Task: estimate the PBE+D3(BJ) result for Sn3S2Se4 (space group No. 12) (+1.5% equibiaxial strain in (100)).
Answer: longest Sn bond length in the first coordination shell 2.734 Å and strain perpendicular to the (100) plane -1.518 %

Task: estimate the DFT-PBEsol result for ordered Sn0.5Ge0.5O2 (space group No. 65).
Answer: longest Sn bond length in the first coordination shell 2.080 Å

Task: estimate the DFT-PBE result for SnSi4 (space group Cm) (+0.5% biaxial strain in the (010) plane).
Answer: longest Sn bond length in the first coordination shell 2.628 Å and strain perpendicular to the (010) plane -0.237 %

Task: estimate the DFT-PBE result for ordered CoSn0.5Si0.5 (space group No. 44).
Answer: longest Sn bond length in the first coordination shell 2.698 Å

Task: estimate the DFT-PBEsol result for SnSiO4 (space group C2) (+1.5% uniaxial strain along [010]).
Answer: longest Sn bond length in the first coordination shell 1.945 Å and mean transverse strain ε_trans -0.550 %

Task: estimate the DFT-r2SCAN result for Ga8SnGeO16 (space group No. 2).
Answer: longest Sn bond length in the first coordination shell 2.086 Å

Task: estimate the DFT-PBEsol result for ordered Sn0.7Si0.3 (space group No. 44) (-2% equibiaxial strain in (001)).
Answer: longest Sn bond length in the first coordination shell 3.253 Å and strain perpendicular to the (001) plane 2.416 %

Task: estimate the DFT-PBEsol result for BaSnO3 (space group No. 74).
Answer: longest Sn bond length in the first coordination shell 2.066 Å

Q: What does DFT-r2SCAN give for Au3CuSn4 (space group No. 10) (-3% uniaxial strain parallel to [001])?
A: The longest Sn bond length in the first coordination shell is 2.956 Å and the mean transverse strain ε_trans is 1.065 %.

Q: What does DFT-r2SCAN give for ordered Sn0.25Si0.75O2 (space group No. 12) (-2% equibiaxial strain in (010))?
A: The longest Sn bond length in the first coordination shell is 2.004 Å and the strain perpendicular to the (010) plane is 1.228 %.

Task: estimate the DFT-r2SCAN result for alpha-PbO2-type SnO2 (space group Pbcn) (-1.5% uniaxial strain along [100]).
Answer: longest Sn bond length in the first coordination shell 2.103 Å and mean transverse strain ε_trans 0.579 %

Q: What does r2SCAN+D3(BJ) give for SnPtSe4 (space group No. 10) (+0.5% equibiaxial strain in (100))?
A: The longest Sn bond length in the first coordination shell is 2.712 Å and the strain perpendicular to the (100) plane is -0.723 %.

Q: What does DFT-PBE give for SnGe5 (space group No. 12) (-0.5% equibiaxial strain in (001))?
A: The longest Sn bond length in the first coordination shell is 2.678 Å and the strain perpendicular to the (001) plane is 0.378 %.

Q: What does DFT-PBE give for Sn2Ge3SiN8 (space group No. 6) (+1% equibiaxial strain in (001))?
A: The longest Sn bond length in the first coordination shell is 2.111 Å and the strain perpendicular to the (001) plane is -0.674 %.

Q: What does PBE+D3(BJ) give for ordered SnS0.75Se1.25 (space group No. 8) (+2% equibiaxial strain in (100))?
A: The longest Sn bond length in the first coordination shell is 2.747 Å and the strain perpendicular to the (100) plane is -2.315 %.

Q: What does DFT-PBEsol give for Ag2CuSn (space group No. 31) (at p = 15 GPa)?
A: The longest Sn bond length in the first coordination shell is 2.866 Å and the change in cell volume is -9.843 %.